Calculated properties

We ran r2SCAN+rVV10 on rhombohedral Mg₃ZrSe₄ (R-3m) and found that its magnetic moment per atom is 0.00 μB/atom.